| formula | system | method | remark | result |
|---|---|---|---|---|
| Cu(111) (clean surface) | ordered monolayer of the alkyne C12H5F17 (R-C≡CH → RCC* + ½ H2, R = 1H,1H,2H,2H-perfluorodecyl), 3.64 × 10¹⁴ molecules/cm², 2 per cell | rev-vdW-DF2 | not checked against measurements | average reaction energy per adsorbate (uncoated surface and gas as reference, negative = favourable) -1.30 eV; energy change per unit area on reaction of the gas with the uncoated surface (negative if energy is released) -4.7 eV/nm²; bare-surface work function Φ$_{0}$ 5.05 eV |
| bare W(110) | ordered monolayer of the amine C12H27N (R-NH2 → RNH2*, R = dodecyl), 4.04 molecules per nm², 2 per cell | r²SCAN+rVV10 on rev-vdW-DF2 geometries | not checked against measurements | average reaction energy per adsorbate (uncoated surface and gas as reference, negative = favourable) -2.20 eV; bare-surface work function Φ$_{0}$ 5.02 eV |
| pristine anatase TiO$_{2}$(101) | ordered monolayer of the phosphonic acid C10H6F17O3P (R-PO(OH)2 → RPO3H* + H*, R = 1H,1H,2H,2H-perfluorodecyl, H* on a surface anion), 2.58 × 10¹⁴ molecules/cm², 1 per cell | optB88-vdW on rev-vdW-DF2 geometries | not checked against measurements | average reaction energy per adsorbate (uncoated surface and gas as reference, negative = favourable) -3.42 eV |
| bare α-Al2O3(0001) | ordered monolayer of the thiol C12H26S (R-SH → RS* + H*, R = dodecyl, H* on a surface anion), 2.56 molecules per nm², 1 per cell | optB88-vdW on rev-vdW-DF2 geometries | not checked against measurements | average reaction energy per adsorbate (uncoated surface and gas as reference, negative = favourable) -2.81 eV |
| Ru(0001) (clean surface) | ordered monolayer of the thiol C4H10S (R-SH → RS* + ½ H2, R = butyl), 5.29 × 10¹⁴ molecules/cm², 1 per cell | BEEF-vdW on rev-vdW-DF2 geometries | not checked against measurements | average reaction energy per adsorbate (uncoated surface and gas as reference, negative = favourable) -1.98 eV; bare-surface work function Φ$_{0}$ 5.23 eV |
| Mo(110) (clean surface) | ordered monolayer of the phosphonic acid C12H27O3P (R-PO(OH)2 → RPO3H* + ½ H2, R = dodecyl), 4.77 × 10¹⁴ molecules/cm², 1 per cell | BEEF-vdW on rev-vdW-DF2 geometries | not checked against measurements | average reaction energy per adsorbate (uncoated surface and gas as reference, negative = favourable) -3.08 eV; bare-surface work function Φ$_{0}$ 4.79 eV |
| bare monoclinic WO3(001) | ordered monolayer of the phosphonic acid C11H25O4P (R-PO(OH)2 → RPO3H* + H*, R = 11-hydroxyundecyl, H* on a surface anion), 1.84 molecules per nm², 1 per cell | r²SCAN+rVV10 on rev-vdW-DF2 geometries | not checked against measurements; protons moved, so the layer isn't quite the equation's product | average reaction energy per adsorbate (uncoated surface and gas as reference, negative = favourable) -2.95 eV |
| unfunctionalized TiN(100) | ordered monolayer of the phosphonic acid C6H7O3P (R-PO(OH)2 → RPO3H* + ½ H2, R = phenyl), 3.2 × 10¹⁴ molecules/cm², 2 per cell | BEEF-vdW on rev-vdW-DF2 geometries | not checked against measurements | average reaction energy per adsorbate (uncoated surface and gas as reference, negative = favourable) -2.91 eV; bare-surface work function Φ$_{0}$ 3.15 eV |